Calculated properties

aqueous H2O2/HCl oxidation of the Si-H bond, with SiH2(SiH3)-H as a cluster model of silicon, 3 further explicit waters, etchant at 1 mol/L, its parts already together, one-step oxidation
functional: DLPNO-CCSD(T)/CBS//B3LYP-D4 plus ωB97M-V/SMD solvation
remark: this method missed its lab check; the change with temperature is unreliable
log10 of the pseudo-first-order Eyring rate constant per bond in s⁻¹ at 80 °C and 1 mol/L preassociated etchant: -7.8

Si–O bond cleavage in Si(OH)2F-OSiH3 (a cluster model of SiO2) by OH⁻ in aqueous solution, 4 further explicit waters, etchant at 1 mol/L, associative path
functional: PBE0-D3(BJ)/SMD//B3LYP-D4
remark: this method missed its lab check; the change with temperature is unreliable
base-10 logarithm of the per-bond Eyring rate in s⁻¹ at 80 °C and an etchant concentration of 1 mol L⁻¹: 3.3

aqueous Hf-O scission with H3PO4 as the etching species (Hf(OH)3-OHf(OH)3 cluster for HfO2), 2 further explicit waters, etchant at 1 mol/L, a path on which the metal first binds the new group
functional: PBE0-D3(BJ)/SMD//B3LYP-D4
remark: this method missed its lab check; the change with temperature is unreliable; the metal has fewer neighbors than in many solids, so may react far more easily than its film; the metal may hold too few waters; ωB97M-V's barriers on metals are below measured ones; forms with a further bridge, which can be much lower, were left out
base-10 logarithm of the per-bond Eyring rate in s⁻¹ at 80 °C and an etchant concentration of 1 mol L⁻¹: 6.3
base-10 logarithm of the per-bond Eyring rate in s⁻¹ at 160 °C and an etchant concentration of 1 mol L⁻¹: 7.6

the aqueous cleavage of the Si-Br bond of Si(SiH3)3-Br (a cluster model of silicon after a halogen's etch) by HF2⁻, 3 further explicit waters, etchant at 1 mol/L, associative path
functional: DLPNO-CCSD(T)/CBS//B3LYP-D4 plus ωB97M-V/SMD solvation
remark: this method missed its lab check; the change with temperature is unreliable; rough, as its top isn't a saddle
base-10 logarithm of the per-bond Eyring rate in s⁻¹ at 80 °C and an etchant concentration of 1 mol L⁻¹: 7.9

HF/HCl-induced Si–Ge scission in Si(GeH3)(OH)2-GeH3 (a cluster mimicking SiGe) in aqueous medium, 3 further explicit waters, etchant at 1 mol/L, its parts already together, associative path
functional: ωB97M-V/SMD//B3LYP-D4
remark: this method missed its lab check; ωB97M-V's barriers for Ge and SiGe are far above those from measured etch rates
log10 of the pseudo-first-order Eyring rate constant per bond in s⁻¹ at 25 °C and 1 mol/L preassociated etchant: 0.6

Si–O bond cleavage in Si(OSiH3)(OH)2-OSiH3 (a cluster model of SiO2) by HF2⁻ in aqueous solution, 2 further explicit waters, etchant at 1 mol/L, associative path
functional: ωB97M-V/C-PCM//B3LYP-D4
remark: this method missed its lab check; the change with temperature is unreliable
base-10 logarithm of the per-bond Eyring rate in s⁻¹ at 80 °C and an etchant concentration of 1 mol L⁻¹: 4.9

the aqueous cleavage of the Hf-O bond of Hf(OH)3-OHf(OH)3 (a cluster model of HfO2) by F⁻, 3 further explicit waters, etchant at 1 mol/L, a path on which the metal first binds the new group
functional: ωB97M-V/C-PCM//B3LYP-D4
remark: this method missed its lab check; the metal has fewer neighbors than in many solids, so may react far more easily than its film; the metal may hold too few waters; ωB97M-V's barriers on metals are below measured ones; forms with a further bridge, which can be much lower, were left out
base-10 logarithm of the per-bond Eyring rate in s⁻¹ at 25 °C and an etchant concentration of 1 mol L⁻¹: 1.4

aqueous cleavage of the Si-N bond of SiH3-NHSiH3 (a cluster model of hydrogen-rich nitride or polysilazane) by F⁻, 3 further explicit waters, etchant at 1 mol/L, associative path
functional: PBE0-D3(BJ)/SMD//B3LYP-D4
remark: this method missed its lab check; the change with temperature is unreliable; rough, as its top isn't a saddle; ωB97M-V's Si-N barriers are far below those from measured etch rates
base-10 logarithm of the per-bond Eyring rate in s⁻¹ at 80 °C and an etchant concentration of 1 mol L⁻¹: -0.5

aqueous oxidation of the Si-Si bond of Si(OH)3-Si(OH)3 (a cluster model of silicon) by peracetic acid, 3 further explicit waters, etchant at 1 mol/L, multistep oxidation
functional: r2SCAN-D4/SMD//B3LYP-D4
remark: this method missed its lab check; the change with temperature is unreliable
base-10 logarithm of the per-bond Eyring rate in s⁻¹ at 80 °C and an etchant concentration of 1 mol L⁻¹: 0.3

the aqueous cleavage of the Y-O bond of YF2(H2O)-OY(OH)2(H2O) (a cluster model of Y2O3) by H3PO4, 3 further explicit waters, etchant at 1 mol/L, a path on which the metal first binds the new group
functional: PBE0-D3(BJ)/SMD//B3LYP-D4
remark: this method missed its lab check; the change with temperature is unreliable; rough, as its top isn't a saddle; the metal has fewer neighbors than in many solids, so may react far more easily than its film; the metal may hold too few waters; ωB97M-V's barriers on metals are below measured ones; forms with a further bridge, which can be much lower, were left out
base-10 logarithm of the per-bond Eyring rate in s⁻¹ at 80 °C and an etchant concentration of 1 mol L⁻¹: 8.1
base-10 logarithm of the per-bond Eyring rate in s⁻¹ at 160 °C and an etchant concentration of 1 mol L⁻¹: 8.8

Si–As bond cleavage in SiF3–AsH2 (cluster model of As-doped Si) by aqueous OH⁻, 3 further explicit waters, etchant at 1 mol/L, associative path
functional: PBE0-D3(BJ)/SMD//B3LYP-D4
remark: this method missed its lab check; the change with temperature is unreliable
base-10 logarithm of the per-bond Eyring rate in s⁻¹ at 80 °C and an etchant concentration of 1 mol L⁻¹: 5.3

W–O bond cleavage in WO2(OH)-OWO2OH (a cluster model of WO3) by HF2⁻ in aqueous solution, 3 further explicit waters, etchant at 1 mol/L, a path on which the metal first binds the new group
functional: LC-ωPBE-D3(BJ)/SMD//B3LYP-D4
remark: this method missed its lab check; the change with temperature is unreliable; the metal has fewer neighbors than in many solids, so may react far more easily than its film; the metal may hold too few waters; ωB97M-V's barriers on metals are below measured ones; forms with a further bridge, which can be much lower, were left out
base-10 logarithm of the per-bond Eyring rate in s⁻¹ at 80 °C and an etchant concentration of 1 mol L⁻¹: 5.0

the aqueous cleavage of the Si-N bond of Si(NH2)2(OH)-NHSiH3 (a cluster model of silicon nitride) by HF, 2 further explicit waters, etchant at 1 mol/L, associative path
functional: r2SCAN-D4/SMD//B3LYP-D4
remark: this method missed its lab check; the change with temperature is unreliable; probably overstates the barrier, as another protonated group would leave first; a deeper minimum may come first, from which it would be higher; ωB97M-V's Si-N barriers are far below those from measured etch rates
base-10 logarithm of the per-bond Eyring rate in s⁻¹ at 80 °C and an etchant concentration of 1 mol L⁻¹: 6.3

cleavage of the SiF2-Si back bond (the Si-Si bond) by aqueous F⁻ and NH4⁺ on an edge of a ten-atom Si cluster capped with H, representing a Si(100) face, 3 further explicit waters, etchant at 1 mol/L, its parts already together, associative path
functional: r2SCAN-D4/SMD//B3LYP-D4
remark: this method missed its lab check; the change with temperature is unreliable
log10 of the pseudo-first-order Eyring rate constant per bond in s⁻¹ at 80 °C and 1 mol/L preassociated etchant: 5.4

Si–H bond cleavage by water, assisted by aqueous H3PO4, in SiH2(SiH3)-H (a cluster model of Si), 3 further explicit waters, etchant at 1 mol/L, direct path with no adduct
functional: LC-ωPBE-D3(BJ)/SMD//B3LYP-D4
remark: this method missed its lab check; the change with temperature is unreliable
base-10 logarithm of the per-bond Eyring rate in s⁻¹ at 80 °C and an etchant concentration of 1 mol L⁻¹: -8.2
base-10 logarithm of the per-bond Eyring rate in s⁻¹ at 160 °C and an etchant concentration of 1 mol L⁻¹: -6.0

aqueous In-N scission with H3PO4 as the etching species (In(OH)2(H2O)-NHIn(OH)2(H2O) cluster for InN), 3 further explicit waters, etchant at 1 mol/L, a path on which the metal first binds the new group
functional: ωB97M-V/SMD//B3LYP-D4
remark: this method missed its lab check; the metal has fewer neighbors than in many solids, so may react far more easily than its film; the metal may hold too few waters; ωB97M-V's barriers on metals are below measured ones; forms with a further bridge, which can be much lower, were left out
base-10 logarithm of the per-bond Eyring rate in s⁻¹ at 25 °C and an etchant concentration of 1 mol L⁻¹: -0.6

H2SO4-assisted hydrolysis of the Si–N bond in the silicon nitride cluster model Si(NHSiH3)2F-NHSiH3 in aqueous solution, 3 further explicit waters, etchant at 1 mol/L, its parts already together, associative path
functional: r2SCAN-D4/SMD//B3LYP-D4
remark: this method missed its lab check; the change with temperature is unreliable; another of the molecules may react from a side branch more easily; ωB97M-V's Si-N barriers are far below those from measured etch rates
log10 of the pseudo-first-order Eyring rate constant per bond in s⁻¹ at 80 °C and 1 mol/L preassociated etchant: 5.9
log10 of the pseudo-first-order Eyring rate constant per bond in s⁻¹ at 160 °C and 1 mol/L preassociated etchant: 5.4

the aqueous oxidation of the Si-P bond of SiH2(OH)-PH2 (a cluster model of phosphorus-doped silicon) by ClO⁻, 3 further explicit waters, etchant at 1 mol/L, multistep oxidation
functional: LC-ωPBE-D3(BJ)/SMD//B3LYP-D4
remark: this method missed its lab check; the change with temperature is unreliable; only the oxidant's O transfer was searched, and its Cl transfer may be much faster
base-10 logarithm of the per-bond Eyring rate in s⁻¹ at 80 °C and an etchant concentration of 1 mol L⁻¹: 1.6

wet-etch step cleaving the Ge-H bond of Ge(GeH3)3-H (Ge cluster model) with OH⁻ and N(CH3)4⁺ in water, 3 further explicit waters, etchant at 1 mol/L, its parts already together, direct path with no adduct
functional: LC-ωPBE-D3(BJ)/SMD//B3LYP-D4
remark: this method missed its lab check; the change with temperature is unreliable; ωB97M-V's barriers for Ge and SiGe are far above those from measured etch rates
log10 of the pseudo-first-order Eyring rate constant per bond in s⁻¹ at 80 °C and 1 mol/L preassociated etchant: -6.1

aqueous reaction Sc(OH)2(H2O)-OSi(OH)3 + HCl (Sc–O cleavage, Sc silicate cluster model), 3 further explicit waters, etchant at 1 mol/L, its parts already together, a path on which the metal first binds the new group
functional: PBE0-D3(BJ)/SMD//B3LYP-D4
remark: this method missed its lab check; the change with temperature is unreliable; the metal has fewer neighbors than in many solids, so may react far more easily than its film; the metal may hold too few waters; ωB97M-V's barriers on metals are below measured ones; forms with a further bridge, which can be much lower, were left out
log10 of the pseudo-first-order Eyring rate constant per bond in s⁻¹ at 80 °C and 1 mol/L preassociated etchant: 5.2

aqueous-phase reaction of F⁻ with Si(SiH3)(SnH3)(OH)-H (SiGeSn cluster model) that breaks the Si-H bond, 3 further explicit waters, etchant at 1 mol/L, associative path
functional: r2SCAN-D4/SMD//B3LYP-D4
remark: this method missed its lab check; the change with temperature is unreliable
base-10 logarithm of the per-bond Eyring rate in s⁻¹ at 80 °C and an etchant concentration of 1 mol L⁻¹: 1.7

aqueous oxidation of the Ge-Ge bond of GeH3-GeH3 (a cluster model of germanium) by ClO⁻, 3 further explicit waters, etchant at 1 mol/L, one-step oxidation
functional: PBE0-D3(BJ)/SMD//B3LYP-D4
remark: this method missed its lab check; the change with temperature is unreliable; only the oxidant's O transfer was searched, and its Cl transfer may be much faster; ωB97M-V's barriers for Ge and SiGe are far above those from measured etch rates
base-10 logarithm of the per-bond Eyring rate in s⁻¹ at 80 °C and an etchant concentration of 1 mol L⁻¹: -5.7

the aqueous cleavage of the Si-H bond of Si(OSiH3)2(SiH3)-H (a cluster model of silicon's native oxide) by F⁻ with NH4⁺, 3 further explicit waters, etchant at 1 mol/L, its parts already together, associative path
functional: PBE0-D3(BJ)/SMD//B3LYP-D4
remark: this method missed its lab check; the change with temperature is unreliable
log10 of the pseudo-first-order Eyring rate constant per bond in s⁻¹ at 80 °C and 1 mol/L preassociated etchant: 2.8

the aqueous cleavage of the Si-N bond of Si(NH2)2(OH)-NHSiH3 (a cluster model of silicon nitride) by H3PO4, 3 further explicit waters, etchant at 1 mol/L, associative path
functional: DLPNO-CCSD(T)/CBS//B3LYP-D4 plus ωB97M-V/SMD solvation
remark: this method missed its lab check; the change with temperature is unreliable; probably overstates the barrier, as another protonated group would leave first; ωB97M-V's Si-N barriers are far below those from measured etch rates
base-10 logarithm of the per-bond Eyring rate in s⁻¹ at 80 °C and an etchant concentration of 1 mol L⁻¹: 2.9
base-10 logarithm of the per-bond Eyring rate in s⁻¹ at 160 °C and an etchant concentration of 1 mol L⁻¹: 4.6

the aqueous cleavage of the Sc-N bond of Sc(OH)F(H2O)-NHSc(OH)2(H2O) (a cluster model of ScN) by HCl, 3 further explicit waters, etchant at 1 mol/L, its parts already together, a path on which the metal first binds the new group
functional: ωB97M-V/C-PCM//B3LYP-D4
remark: this method missed its lab check; the change with temperature is unreliable; the metal has fewer neighbors than in many solids, so may react far more easily than its film; the metal may hold too few waters; ωB97M-V's barriers on metals are below measured ones; forms with a further bridge, which can be much lower, were left out
log10 of the pseudo-first-order Eyring rate constant per bond in s⁻¹ at 80 °C and 1 mol/L preassociated etchant: 4.6

aqueous-phase Si–O bond scission in the SiO2 cluster model Si(OH)F2-OSi(OH)3 by HO2⁻ without O–O cleavage in the anion, 3 further explicit waters, etchant at 1 mol/L, associative path
functional: PBE0-D3(BJ)/SMD//B3LYP-D4
remark: this method missed its lab check; the change with temperature is unreliable
base-10 logarithm of the per-bond Eyring rate in s⁻¹ at 80 °C and an etchant concentration of 1 mol L⁻¹: 1.1

F⁻-induced Si–O bond scission in the SiO2 model cluster Si(OSiH3)(OH)2-OSiH3 in water, 6 further explicit waters, etchant at 1 mol/L, associative path
functional: r2SCAN-D4/SMD//B3LYP-D4
remark: this method missed its lab check; the change with temperature is unreliable
base-10 logarithm of the per-bond Eyring rate in s⁻¹ at 80 °C and an etchant concentration of 1 mol L⁻¹: 3.7

aqueous cleavage of the Ti-N bond of Ti(OOH)(OH)2-NHTi(OH)3 (a cluster model of titanium nitride in peroxide) by HO2⁻ (keeping its O-O bond), 3 further explicit waters, etchant at 1 mol/L, a path on which the metal first binds the new group
functional: LC-ωPBE-D3(BJ)/SMD//B3LYP-D4
remark: this method missed its lab check; the change with temperature is unreliable; the metal has fewer neighbors than in many solids, so may react far more easily than its film; the metal may hold too few waters; ωB97M-V's barriers on metals are below measured ones; forms with a further bridge, which can be much lower, were left out
base-10 logarithm of the per-bond Eyring rate in s⁻¹ at 80 °C and an etchant concentration of 1 mol L⁻¹: 6.0

Si-Cl bond scission by HF in the halogen-etched Si model cluster Si(SiH3)3-Cl in water, 2 further explicit waters, etchant at 1 mol/L, associative path
functional: PBE0-D3(BJ)/SMD//B3LYP-D4
remark: this method missed its lab check; the change with temperature is unreliable
base-10 logarithm of the per-bond Eyring rate in s⁻¹ at 80 °C and an etchant concentration of 1 mol L⁻¹: 1.2

the aqueous cleavage of the Si-N bond of SiF3-N(SiH3)2 (a cluster model of silicon nitride) by OH⁻, 1 further explicit water, etchant at 1 mol/L, associative path
functional: PBE0-D3(BJ)/SMD//B3LYP-D4
remark: this method missed its lab check; the change with temperature is unreliable; with so few waters the barrier may be far off; ωB97M-V's Si-N barriers are far below those from measured etch rates
base-10 logarithm of the per-bond Eyring rate in s⁻¹ at 80 °C and an etchant concentration of 1 mol L⁻¹: -0.1

the aqueous cleavage of the Si-N bond of Si(NH2)3-NH2 (a cluster model of silicon nitride) by OH⁻, 1 further explicit water, etchant at 1 mol/L, associative path
functional: ωB97M-V/C-PCM//B3LYP-D4
remark: this method missed its lab check; the change with temperature is unreliable; with so few waters the barrier may be far off; ωB97M-V's Si-N barriers are far below those from measured etch rates
base-10 logarithm of the per-bond Eyring rate in s⁻¹ at 80 °C and an etchant concentration of 1 mol L⁻¹: 4.3

Sc–N bond cleavage in ScCl2(H2O)-NHSc(OH)2(H2O) (a cluster model of ScN) by HF2⁻ in aqueous solution, 3 further explicit waters, etchant at 1 mol/L, a path on which the metal first binds the new group
functional: ωB97M-V/C-PCM//B3LYP-D4
remark: this method missed its lab check; the change with temperature is unreliable; rough, as its top isn't a saddle; the metal has fewer neighbors than in many solids, so may react far more easily than its film; the metal may hold too few waters; ωB97M-V's barriers on metals are below measured ones; forms with a further bridge, which can be much lower, were left out
base-10 logarithm of the per-bond Eyring rate in s⁻¹ at 80 °C and an etchant concentration of 1 mol L⁻¹: 3.7